## clean 4H-SiC(11-20) surface, intact adsorbed MeOH, 0.93 nm⁻² coverage
r2SCAN on r2SCAN+rVV10 geometries results
remark: at best metastable, as a reacted form is lower
adsorbate-induced vacuum level shift relative to the adsorbate-free surface: -0.78 eV

## bare anatase TiO2(101), adsorbed product of the step Hf(NMe2)3* → Hf(NMe2)2* + NMe2* (earlier: Hf(NMe2)4 dissociates at its bond to NMe2), coverage 0.86 per nm²
r2SCAN on r2SCAN+rVV10 geometries results
remark: the product may have lower forms
adsorbate-induced vacuum level shift relative to the adsorbate-free surface: -1.06 eV